Calculations on the gas-phase dissociative ionization e⁻ + Sb(NMe2)3 → Sb(NMe2)2⁺ + NMe2 + 2 e⁻ with r2SCAN-D4//ωB97X-D3(BJ) (remark: not checked against measurements) yield a minimum energy thermochemically required for the reaction at 0 K of 8.02 eV.